DFT results

We ran GFN1-xTB (tight binding) on As substituting for Ge (next to 2 Ge and 2 Si) in GeSi2 [Fmmm] (1 in 12) and found that its theoretical energy separation between the highest filled and lowest empty states is 0.000 eV.
We ran HSE06 on Cu-site Ca in stannite copper cadmium tin sulfide (12.5% Ca-doped) and found that its theoretical energy separation between the highest filled and lowest empty states is 0.000 eV.
When a neutral Ba-site vacancy in tetragonal LiBaOH [P4/nmm, tetragonal] (32-site supercell) is calculated with DSH, the theoretical energy separation between the highest filled and lowest empty states is 0.597 eV and the maximum local spin moment is 0.489 Bohr magnetons.
We ran DD-RSH-CAM on a neutral Ga-site vacancy (site 1 of 2) in orthorhombic ordered In0.25Ga0.75N [Pmm2, orthorhombic] (32-site supercell) and found that its theoretical energy separation between the highest filled and lowest empty states is 1.441 eV, its total spin moment ms of the cell is 3 Bohr magnetons and its maximum local spin moment is 0.722 Bohr magnetons.
When a neutral Ge-site vacancy (site 2 of 2) in orthorhombic ordered Sn0.125Ge0.25Si0.625 [Pmm2, orthorhombic] (32-site supercell) is calculated with AM05, the theoretical energy separation between the highest filled and lowest empty states is 0.000 eV.
We ran PBEsol+D3(BJ) on trigonal Cd3Hg3SeTe5 [P3m1, trigonal] and found that its theoretical energy separation between the highest filled and lowest empty states is 0.000 eV.
When neutral C on the N site in a sheet of CuC4N2H4Cl2 (26-site supercell) is calculated with HSE06, the theoretical energy separation between the highest filled and lowest empty states is 2.536 eV, the total spin moment ms of the cell is 1 Bohr magnetons and the maximum local spin moment is 0.680 Bohr magnetons.
We ran HSE06 on orthorhombic SrV2O5 [Pmmn, orthorhombic] and found that its theoretical energy separation between the highest filled and lowest empty states is 3.364 eV and its maximum local spin moment is 0.773 Bohr magnetons.
When Ge23Se [P1] (close pair) is calculated with rev-vdW-DF2, the theoretical energy separation between the highest filled and lowest empty states is 0.000 eV.
When a neutral As interstitial in InGaAs2 [R3] (32-atom cell) is calculated with HSE06, the theoretical energy separation between the highest filled and lowest empty states is 0.000 eV.
We ran HSE03 on vanadium-site Nb (site 1 of 4) in triclinic V2O3F3 [P1, triclinic] (1 of 12 replaced) and found that its theoretical energy separation between the highest filled and lowest empty states is 2.752 eV, its total spin moment ms of the cell is 6 Bohr magnetons and its maximum local spin moment is 0.793 Bohr magnetons.
We ran HSE06 on a neutral As-site vacancy (site 1 of 6) in rhombohedral Al7As6Sb [R3m, rhombohedral] (42-site supercell) and found that its theoretical energy separation between the highest filled and lowest empty states is 0.000 eV.
We ran r2SCAN on Ge-site Ir (site 5 of 6) in monoclinic germanium disulfide [Pc, monoclinic] (1 of 12 replaced) and found that its theoretical energy separation between the highest filled and lowest empty states is 0.514 eV.
When rhombohedral ordered Sn0.1875Si0.8125 [R3m, rhombohedral] is calculated with r2SCAN, the theoretical energy separation between the highest filled and lowest empty states is 0.158 eV.
When Ti-site vanadium in rhombohedral calcium hexafluorotitanate [R-3, rhombohedral] (1 of 4 replaced) is calculated with HSE06, the theoretical energy separation between the highest filled and lowest empty states is 3.478 eV and the maximum local spin moment is 0.960 Bohr magnetons.
When Cl-site S (site 1 of 2) in trigonal Li6NCl3 [P-3m1, trigonal] (1 of 12 replaced) is calculated with DD-r2SCANH, the theoretical energy separation between the highest filled and lowest empty states is 0.000 eV.
When neutral B in an interstitial position in trigonal Zr3RuZn2 [P-3m1, trigonal] (36-site supercell) is calculated with BLYP, the theoretical energy separation between the highest filled and lowest empty states is 0.000 eV.
We ran B3LYP on Cd substituting for In (4-fold site) in MgZnIn4O8 [R3m] (25% Cd) and found that its theoretical energy separation between the highest filled and lowest empty states is 0.000 eV, its total spin moment ms of the cell is 1 Bohr magnetons and its maximum local spin moment is 0.185 Bohr magnetons.
We ran HSE06 on Cd-site As in stannite Cu2CdSnTe4 (1 of 4 replaced) and found that its theoretical energy separation between the highest filled and lowest empty states is 0.000 eV.
When a neutral F-site vacancy (site 3 of 6) in triclinic NiV2F12 [P-1, triclinic] (45-site supercell) is calculated with DD-r2SCANH, the theoretical energy separation between the highest filled and lowest empty states is 3.609 eV, the total spin moment ms of the cell is 7 Bohr magnetons and the maximum local spin moment is 1.822 Bohr magnetons.
We ran DD-PBE0 on a neutral Br-site vacancy (site 2 of 2) in orthorhombic Tl2PdClBr3 [Amm2, orthorhombic] (28-site supercell) and found that its theoretical energy separation between the highest filled and lowest empty states is 2.364 eV, its total spin moment ms of the cell is 1 Bohr magnetons and its maximum local spin moment is 0.706 Bohr magnetons.
We ran GW (G0W0@HSE06) on O-site P (site 3 of 4) in orthorhombic La3AlO6 [Cmc21, orthorhombic] (1 of 24 replaced) and found that its theoretical energy separation between the highest filled and lowest empty states is 2.564 eV.
We ran PBE0 on Br-site S in monoclinic Tl2ZrCl4Br2 [C2/m, monoclinic] (1 of 8 replaced) and found that its theoretical energy separation between the highest filled and lowest empty states is 2.438 eV, its total spin moment ms of the cell is 1 Bohr magnetons and its maximum local spin moment is 0.680 Bohr magnetons.
When a neutral Si-site vacancy (site 2 of 3) in orthorhombic SnGe8Si3 [Pmm2, orthorhombic] (24-site supercell) is calculated with SOGGA11, the theoretical energy separation between the highest filled and lowest empty states is 0.000 eV.